Computed values

Q: What does DFT-LDA give for BiInAuNi3 [P-6m2, hexagonal]?
A: The enthalpy of formation is 0.25 eV per atom.

Q: What does DFT (PBEsol) give for ordered CaTe0.75S0.25 [Pm-3m, cubic] (on the lattice of Sr4Te3S)?
A: The calculated direct band gap is 1.825 eV.

Q: What does PBEsol+SOC give for CuNi2Ca2 [Immm, orthorhombic]?
A: The calculated bandgap energy is 0.00 eV.

Task: estimate the TM result for Ta3WS6 [R3].
Answer: calculated bandgap energy 0.00 eV

Q: What does HSE06 hybrid DFT give for MgPb2SSe2 [I4mm, tetragonal] (on the lattice of Pb2CdSSe2)?
A: The calculated bandgap energy is 1.52 eV.

Task: estimate the DFT-LDA result for ZnMg2GeO4 [C2/m, monoclinic].
Answer: average electron effective mass 0.77 mₑ

Task: estimate the DFT (PBEsol) result for tetragonal copper nitroprusside (CuFeC5N6O).
Answer: net magnetization 0.07 μ_B/atom

Q: What does HSE06 hybrid DFT give for CrSBr [C2/m, monoclinic] (remark: doubtful: it includes the strain energy of another functional's geometry)?
A: The enthalpy of formation is -1.07 eV per atom.